Computed values

the reaction Al(CH3CH(CH2)CH3)2* → Al(CH3CH(CH2)CH3)* + CH3CH(CH2)CH3* on Al-terminated Al3Ti(110)
functional: harmonic transition-state theory on optB88-vdW//rev-vdW-DF2
remark: the same calculation in rev-vdW-DF2 missed its lab check on barriers; no saddle was found on the path
log₁₀ of the forward rate constant k_f (s⁻¹) at 200 °C: 12.4
log₁₀ of the forward rate constant k_f (s⁻¹) at 300 °C: 12.5
log₁₀ of the forward rate constant k_f (s⁻¹) at 400 °C: 12.6
log10 k_b (s⁻¹ per site, unit coverages) at 300 °C: 12.4

α-AlF3(01-12) at the pentacoordinated surface site, reaction Al(NMe2)2* + F* + HNMe2(g) → Al(NMe2)3* + HF(g) at a top Al atom (originally bonded to 5 F), 1.92 nm² supercell
functional: RPBE//r²SCAN+rVV10
remark: not checked against measurements; a state may be metastable
reaction energy of ligand uptake: 1.91 eV

Ta at the (10-13)[1-210] symmetric tilt boundary in hexagonal close-packed Ru, sitting substitutionally on Ru positions, solute excess counted as 1.5 solute atoms per nm²
functional: r²SCAN + Landauer transport
remark: this method missed its lab check on pure metals' clean boundaries; may not be converged
solute contribution to the specific grain boundary resistance: 0.065 fΩ m²
AR: 0.383 fΩ m²
electron reflection coefficient R (mean): 40.3 %
conductance per area from the Landauer formula: 1.053 ×10¹⁵ S/m²

a-InGaZnO4 (cooling rate 3 K/ps), O atom (bonded to 1 In and 3 Zn; 3.72 Å from the defect) at interstitial H (charge +1; as a hydroxyl; nearest metals Zn at 2.3 Å, Ga at 2.4 Å, In at 2.5 Å, In at 2.8 Å and Zn at 3.0 Å)
functional: r2SCAN
remark: not checked against measurements; a learned potential made the glass; includes a lasting rearrangement of the glass; without the cell's charged background, about 0.2 eV higher per unit of positive charge; with the core hole its sign may differ
ΔE_B(O 1s, initial state) with respect to the pristine-film O average: -0.03 eV
initial-state oxygen 1s core-electron binding energy minus that of the same atom without the defect: -0.06 eV

lutetium–iridium neutral-atom pair in isolation, lowest potential curve found, separated-atom asymptote set to zero
functional: scalar-relativistic PBE0
remark: not checked against measurements; lacks spin-orbit coupling, which matters here
E_int at R = 1.8 Å: -1.136 eV
E_int at R = 2 Å: -4.085 eV

first-order saddle point on the gas-phase potential energy surface for HfI4 + Si(OSiH3)3 → HfI3 + SiI(OSiH3)3, doublet path; second reactant: a molecular model of an E′ centre, which is a threefold Si with an unpaired electron; surface modeled: silica
functional: ωB97X-D3(BJ)
remark: another of the model's groups binds in the highest saddle, which may lie too low
length of the breaking Hf–I bond: 2.69 Å
Mayer bond index of the breaking Hf···I bond: 0.96
forming Si–I bond length: 2.65 Å
Mayer bond order between the bond-forming Si and I atoms: 0.65

single Zn atom on free-standing graphene with a divacancy, 4 rim atoms replaced by N and O in turn, at the relaxed adatom position
functional: r²SCAN+rVV10
remark: this method missed its lab check
distance of the atom from the monolayer mid-plane: 1.05 Å

diamond cubic Si, As_Si-In_Si pair, in the q = 0 charge state
functional: r2SCAN
remark: such values missed their lab check; one k-point can split like atoms by about 0.3 eV; the frozen core may make Si's shifts 10 to 20% too large
ΔE_B(Si 2p) relative to the perfect crystal (initial state, mean of 3 atoms 3.0 Å from the defect centre): 0.48 eV
ΔE_B(Si 2p) relative to the perfect crystal (initial state, mean of 3 atoms 3.1 Å from the defect centre): -0.45 eV
ΔE_B(Si 2p) relative to the perfect crystal (initial state, mean of 4 atoms 4.0 Å from the defect centre): 0.09 eV
initial-state Si 2p core-level binding energy shift relative to the pristine crystal, averaged over 3 atoms at 4.9 Å from the defect center (lower value of 2 inequivalent site types at that distance): -0.09 eV
initial-state ΔE_B(Si 2p) w.r.t. perfect crystal (avg. of 3 atoms at r = 4.9 Å from defect center, higher-valued of 2 site types at this r): 0.06 eV

LaF3 (0001), reaction La(acac)2* + F* → La vacancy + LaF(acac)2(g) at a top La atom (originally bonded to 9 F), 1.33 nm² supercell
functional: rev-vdW-DF2//r²SCAN+rVV10
remark: not checked against measurements; a state may be metastable
energy required for desorption of the etch product: 4.57 eV

a-Si3N4 with an areal density of 4.3 per nm² for NH2 and 4.3 per nm² for NH, reaction NH2* + tBuCOOH → O2CtBu* + NH3 (tBuCOOH = pivalic acid), surface cell area 1.16 nm²
functional: HSE06-D3(BJ)//r²SCAN+rVV10
remark: not checked against measurements; its edge-sharing tetrahedra may be unusually reactive; one patch of a glass that a learned potential made; the slab has a lower form
reaction energy to the adsorbed products, relative to the separated reactants: -1.08 eV
reaction energy between isolated reactants and isolated products: -0.66 eV
ΔE_r for non-interacting reactants going to non-interacting products, with the surface annealed: -0.81 eV
gaseous product desorption energy: 0.42 eV

magnesium-doped tetragonal ZrO2 (space group P42/nmc) with Mg on 3.12% of its cation sites and compensating vacancies on 1.56% of its O sites, epitaxially strained to the (001) plane of the polar phase at -3% biaxial strain, in its own lowest-energy orientation, single Zr31MgO63 SQS
functional: PBEsol
remark: not checked against measurements
minimum pseudocubic lattice parameter: 4.897 Å
length of the middle pseudocubic axis: 5.090 Å
maximum pseudocubic lattice parameter: 5.205 Å

gaseous BiF2
functional: ωB97M-V//PBE0-D3(BJ)
ground-state spin multiplicity, M = 2S + 1: 2

m-HfO2, S_O, O site with 3 Hf ligands, mean bond length 2.08 Å, net spin moment 0 μB when the charge is 0 and 1 μB when it is -1
functional: HISS
remark: from an extrapolated curve; such barriers missed their lab check, and real ones can be far lower
electron capture barrier E_b (classical, CCD, initial charge state q = 0): 0.11 eV
activation barrier for capture of an electron at charge 0, Marcus model: 0.13 eV

acid hydrolysis of the Si–N bond in the silicon nitride cluster model Si(NH2)2(OH)-NH2 by H3O⁺ in aqueous solution, 3 additional explicit water molecules, 1 M etchant, associative mechanism
functional: PBE0-D3(BJ)/SMD//B3LYP-D4
remark: this method missed its lab check; the change with temperature is unreliable; ωB97M-V's Si-N barriers are far below those from measured etch rates
common logarithm of the transition-state theory (TST) rate per bond per second in 1 molar etchant at 80 °C: 8.0
common logarithm of the transition-state theory (TST) rate per bond per second in 1 molar etchant at 160 °C: 9.2

α-quartz SiO2(0001) surface with 9.7 geminal OH groups per nm², etch step (*O)2SiF2 + NH3(g) → (*O)SiF2(NH2) + *OH (NH3 breaking the Si-O back bond), cell area 1.44 nm²
functional: r²SCAN+rVV10
remark: so low a frequency is only rough
lower bound on the wavenumber of the unstable (imaginary) mode at the TS: 82 1/cm

reactant complex of the gas-phase oxidative addition Rh(C2H4)Cp + SiH2Cl2 → RhH(SiHCl2)(C2H4)Cp, singlet state
functional: r²SCAN-D4//ωB97X-D3(BJ)
remark: not checked against measurements
ΔH(298 K) relative to separated reactants: -72.8 kJ mol⁻¹

RhAl (Pm-3m), free-standing 0.84 nm thick (110) film, 4 atomic layers, 300 K, current along [001]
functional: PBEsol + non-self-consistent spin-orbit coupling on rescaled r²SCAN geometries
remark: not checked against measurements
ballistic conductance per unit width at E − E_F = -0.2 eV: 7.80 G₀/nm
ballistic conductance per unit width at E − E_F = -0.1 eV: 7.96 G₀/nm
ballistic conductance per unit width at E − E_F = +0.1 eV: 7.70 G₀/nm
ballistic conductance per unit width at E − E_F = +0.2 eV: 7.68 G₀/nm

InP (F-43m), B on In's site at the P core of the Lomer edge dislocation, Burgers vector 1/2⟨110⟩, line along ⟨110⟩, glide plane (001), core structure: 5/7 ring, one defect per 16.7 Å of line
functional: r2SCAN
remark: this method missed its lab check in Si; the crystal between the cell's cores is strongly sheared
segregation energy to the dislocation with E_F at VBM + 0.37 eV, sign chosen so that positive means attraction: 1.47 eV
segregation energy to the dislocation with E_F at VBM + 0.61 eV, sign chosen so that positive means attraction: 1.47 eV

Br-adsorbed Au(100) (θ = 8.9 Br/nm², initially adsorbate-free surface), 1.34 nm² supercell
functional: rev-vdW-DF2//r²SCAN+rVV10
remark: a rebuilt layer, which a real surface needn't reach; r2SCAN+rVV10 missed its lab check on level shifts
electron work function: 6.14 eV
Δφ vs. the unmodified surface: 0.83 eV

wurtzite-type Al0.75Sc0.25N with yttrium substituted on 16.7% of the cation sites, zero external stress, random alloy modelled by one Al28Sc12Y8N48 SQS
functional: HSE06
static dielectric tensor component ε_11 = ε_22 at constant strain (3 ∥ c): 10.06
κ_33 (static, fixed strain): 14.25

vacant N site near the boundary between Al2O3 and GaN(0001), interface 1 (Al2O3 on Ga-polar GaN(0001)), 1.5 Å into the GaN
functional: HSE06
remark: one site in one model; one charge is only metastable; the defect moves or rebonds away from this site; includes a wider rearrangement of the stack; this method missed its lab check
trap energy E_T − E_V for the +1/0 transition, with respect to the GaN valence band: 3.91 eV
trap energy E_T − E_V for the +1/-1 transition, with respect to the GaN valence band: 3.32 eV

Y on the Hf sublattice paired with a missing O atom at the 180° ferroelectric domain wall on (110) in polar orthorhombic (Pca2₁) HfO2, with the tetragonal pattern reversed and the polar layers in register, charge +1, defect at (0, 0, 0) and (0.25, -0.25, 0.25) of the non-polar parent's cell, 3-fold O site, one defect per 73 Å² of wall, wall moving with oxygen crossing the cation plane
functional: PBEsol on r²SCAN+rVV10 geometries
remark: not checked against measurements; depends on the cell's width; an upper bound; uncorrected for its images' field, which can attract the wall
activation energy of the single wall step that crosses the defect, taken in the easier direction: 0.189 eV
domain-wall step barrier through the defect, harder direction: 1.109 eV
highest overall energy barrier for domain-wall motion past the defect in the easier direction: 1.277 eV
overall energy barrier for the domain wall to pass the defect, harder direction: 1.278 eV

Zn and Ti co-doped wurtzite AlN (8.33% and 8.33% of cation sites, respectively), zero external stress, random alloy modelled by one Al40Zn4Ti4N48 SQS
functional: PBEsol
remark: the same calculation in r2SCAN+rVV10 missed its lab check
ion-clamped dielectric constant perpendicular to c: 5.12
ε_∞,∥: 5.60

3C-SiC (F-43m), Pb_C, neutral point defects, number density 1·10²⁰ cm⁻³
functional: HSE06 (partly with r²SCAN force constants) + T-matrix and Boltzmann transport
remark: the same calculation in r2SCAN missed its lab check
κ_L at 200 K: 176 W/mK
κ_L at 400 K: 133 W/mK
κ_L at 600 K: 105 W/mK